crystal, space group, case, theory, remark, result
monoclinic MoO4Ra, P21/c, -, r2SCAN+U, -, formation energy -2.6 eV per atom
rhombohedral Ba2NbO6Tl, R-3, (10-14) face, r2SCAN, -, ionization energy 6.0 eV
ScTaN2, P63/mmc, -, r2SCAN, -, density 9.84 g/cm³; energy above competing phases -77 meV/atom; cohesive energy 7.23 eV/atom; states at Fermi level 0.01 per eV per atom
monoclinic BCCuF4N2O, Cm, (40-1) face, r2SCAN+U+rVV10, may be polar, surface energy 0.2 J/m²